Calculated properties

With DFT (r2SCAN), we obtain for La2Mg2Zn2HfWO12 [P2/c] a density of 7.08 g/cm³, an energy above competing phases of 59 meV/atom and a cohesive energy of 6.04 eV/atom.

With r2SCAN+rVV10, we obtain for SrGe2 [P-3m1] a density of 5.16 g/cm³, an energy above competing phases of -51 meV/atom, a cohesive energy of 3.95 eV/atom and a states at Fermi level of 0.10 per eV per atom.